1. unpassivated a-InGaZnO4, recoil ejection of O from the surface, kick along the outward normal to the O atom, which has 1 O-Zn and 2 O-Ga bonds to the surface and lies 0.90 Å below the highest atom, 1.16 nm² cell at 0 K: r²SCAN molecular dynamics (remark: not checked against measurements; a learned potential made the glass; from the kinematics of one elastic head-on hit from behind, so not a sputtering threshold) incident He ion energy E_i at which T_max reaches the recoil threshold 12.2 eV, incident Ne ion energy E_i at which T_max reaches the recoil threshold 7.91 eV, incident Ar ion energy E_i at which T_max reaches the recoil threshold 9.56 eV, incident Kr ion energy E_i at which T_max reaches the recoil threshold 14.5 eV, incident Xe ion energy E_i at which T_max reaches the recoil threshold 20.2 eV, minimum electron kinetic energy needed to reach the recoil threshold 54.1 keV